{"formula": "GaTaO4", "sg": "F-43m", "case": "on the lattice of GaVO4", "xc": "DFT (PBEsol)", "remark": "without LO-TO splitting", "highest Γ-point phonon frequency [cm⁻¹]": 1224}
{"formula": "tetragonal MnCrCaP2", "sg": "#119", "case": "biaxially strained by +3% in the (100) plane, cell otherwise fixed", "xc": "r2SCAN meta-GGA", "remark": "doubtful; without LO-TO splitting", "highest Γ-point phonon frequency [cm⁻¹]": 366}
{"formula": "tetragonal CHN", "sg": "I4mm", "case": "at 3 GPa", "xc": "PET-OMAD-S+D3(BJ) (machine-learned potential)", "remark": "without LO-TO splitting", "highest Γ-point phonon frequency [cm⁻¹]": 3017}
{"formula": "tetragonal ordered ZnS0.4Te0.6", "sg": "#119", "xc": "r2SCAN meta-GGA", "remark": "without LO-TO splitting", "highest Γ-point phonon frequency [cm⁻¹]": 285}
{"formula": "rhombohedral ordered RhBiSe0.75S0.25", "sg": "#146", "case": "+0.8% uniaxial strain parallel to [11-20]", "xc": "r2SCAN meta-GGA", "remark": "without LO-TO splitting", "highest Γ-point phonon frequency [cm⁻¹]": 290}
{"formula": "tetragonal CoRhBaSb2", "sg": "#119", "xc": "HSE06 hybrid DFT", "remark": "without LO-TO splitting", "highest Γ-point phonon frequency [cm⁻¹]": 196}
{"formula": "CaSnP2", "sg": "I-42d", "xc": "PET-OMat-S (machine-learned potential)", "remark": "without LO-TO splitting", "highest Γ-point phonon frequency [cm⁻¹]": 337}
{"formula": "rhombohedral Cs3PS3", "sg": "#160", "xc": "r2SCAN meta-GGA", "remark": "without LO-TO splitting", "highest Γ-point phonon frequency [cm⁻¹]": 446}
{"formula": "trigonal ordered LiBa0.5Sr0.5Sb", "sg": "#164", "xc": "HSE06 hybrid DFT", "remark": "without LO-TO splitting", "highest Γ-point phonon frequency [cm⁻¹]": 347}
{"formula": "Mg3Hg2Te5", "sg": "R3m", "case": "at 2 GPa", "xc": "PET-MAD-S 1.6 (machine-learned potential)", "remark": "without LO-TO splitting", "highest Γ-point phonon frequency [cm⁻¹]": 298}
{"formula": "monoclinic BiSb3STe5", "sg": "#6", "case": "+2.4% uniaxial strain parallel to [001]", "xc": "r²SCAN+D3(BJ)", "remark": "without LO-TO splitting", "highest Γ-point phonon frequency [cm⁻¹]": 186}
{"formula": "tetragonal IrCo2Si3", "sg": "#123", "case": "keeping the Ru2IrSi3 lattice", "xc": "HSE06 hybrid DFT", "remark": "without LO-TO splitting", "highest Γ-point phonon frequency [cm⁻¹]": 360}
{"formula": "trigonal Al2InSc3N6", "sg": "#156", "xc": "DFT (PBEsol)", "remark": "without LO-TO splitting", "highest Γ-point phonon frequency [cm⁻¹]": 700}
{"formula": "1T-TiS2", "sg": "P-3m1", "case": "+1.2% shear strain between [1-100] and [11-20]", "xc": "HSE06+D3(BJ)", "remark": "without LO-TO splitting", "highest Γ-point phonon frequency [cm⁻¹]": 415}
{"formula": "hexagonal ZnNb2C", "sg": "#194", "xc": "DFT (PBEsol)", "remark": "without LO-TO splitting", "highest Γ-point phonon frequency [cm⁻¹]": 670}
{"formula": "AgInSe2O8", "sg": "C2/m", "xc": "MACE-MPA-0 (machine-learned potential)", "remark": "without LO-TO splitting", "highest Γ-point phonon frequency [cm⁻¹]": 825}
{"formula": "SrCaZr2N4", "sg": "P4mm", "xc": "HSE06 hybrid DFT", "remark": "without LO-TO splitting", "highest Γ-point phonon frequency [cm⁻¹]": 761}
{"formula": "tetragonal AlNaSe2", "sg": "#140", "xc": "DFT (PBEsol)", "remark": "without LO-TO splitting", "highest Γ-point phonon frequency [cm⁻¹]": 399}
{"formula": "rhombohedral ordered Cd0.2Zn0.8Se0.2Te0.8", "sg": "#160", "xc": "Stillinger-Weber (force field)", "remark": "without LO-TO splitting", "highest Γ-point phonon frequency [cm⁻¹]": 299}
{"formula": "tetragonal ordered Sc0.875Al0.125N", "sg": "#123", "xc": "PET-OMAD-S (machine-learned potential)", "remark": "without LO-TO splitting", "highest Γ-point phonon frequency [cm⁻¹]": 769}
{"formula": "triclinic Sn3Ga3Au2CuZr3", "sg": "#2", "case": "biaxially strained by -3% in the (010) plane, cell otherwise fixed", "xc": "PET-MAD-S 1.6 (machine-learned potential)", "remark": "without LO-TO splitting", "highest Γ-point phonon frequency [cm⁻¹]": 255}
{"formula": "GaSc2Al3N6", "sg": "P3m1", "xc": "PET-OMAD-S (machine-learned potential)", "remark": "without LO-TO splitting", "highest Γ-point phonon frequency [cm⁻¹]": 766}
{"formula": "tetragonal AgSr2LiO4", "sg": "#123", "xc": "AM05", "remark": "without LO-TO splitting", "highest Γ-point phonon frequency [cm⁻¹]": 569}
{"formula": "cubic spinel zinc silicate", "xc": "r2SCAN meta-GGA", "remark": "without LO-TO splitting", "highest Γ-point phonon frequency [cm⁻¹]": 829}
{"formula": "WNiSi2", "sg": "Cm", "xc": "DFT (PBEsol)", "remark": "without LO-TO splitting", "highest Γ-point phonon frequency [cm⁻¹]": 441}
{"formula": "cubic TaTi3O", "sg": "#221", "xc": "vdW-DF-cx", "remark": "without LO-TO splitting", "highest Γ-point phonon frequency [cm⁻¹]": 566}
{"formula": "monoclinic Pb2Ag2S3", "sg": "#12", "case": "keeping the Na2Pb2S3 lattice", "xc": "r2SCAN meta-GGA", "remark": "without LO-TO splitting", "highest Γ-point phonon frequency [cm⁻¹]": 237}
{"formula": "tetragonal AgPdY2", "sg": "#123", "case": "biaxially strained by +1% in the (110) plane", "xc": "DFT (PBEsol)", "remark": "without LO-TO splitting", "highest Γ-point phonon frequency [cm⁻¹]": 170}
{"formula": "Ni3In", "sg": "P63/mmc", "case": "+4.5% biaxial strain in the (11-20) plane, other dimensions held", "xc": "PET-OMat-S (machine-learned potential)", "remark": "without LO-TO splitting", "highest Γ-point phonon frequency [cm⁻¹]": 222}
{"formula": "monoclinic GaAl3In2As4P2", "sg": "#8", "xc": "r2SCAN meta-GGA", "remark": "without LO-TO splitting", "highest Γ-point phonon frequency [cm⁻¹]": 383}
{"formula": "hexagonal Sc2GeN", "sg": "#194", "xc": "DFT (PBEsol)", "remark": "without LO-TO splitting", "highest Γ-point phonon frequency [cm⁻¹]": 488}
{"formula": "tetragonal Ru2LaSi2N", "sg": "#139", "case": "+1.5% uniaxial strain parallel to [110]", "xc": "r2SCAN meta-GGA", "remark": "without LO-TO splitting", "highest Γ-point phonon frequency [cm⁻¹]": 975}